Within DFT-HSE06, Nb2CoAl4 in Cm, no. 8 (spins antiparallel between neighbouring (010) planes) (remark: doubtful: it includes the strain energy of another functional's geometry) is found to have an E − E(FM start) of 11.16 meV per Co atom.